First-principles data

MgRh3Zn2O8 (space group R-3m), neutral missing O atom (next to 1 Mg, 2 Rh and 1 Zn), 28-atom supercell, referenced to the pure elements | HSE (remark: doubtful: it includes the strain energy of another functional's geometry) | formation energy 3.36 eV
Pb4SSe3 (space group P2_1/m), (001) slab, 12.1 Å thick film | r²SCAN | ionization energy 4.59 eV
Bi2Sb2STe5 (space group P2/m) | TASK | calculated smallest direct gap 0.650 eV
scheelite GdNbO4, (101) slab, 4.7 Å thick film | HSE | electron affinity 1.24 eV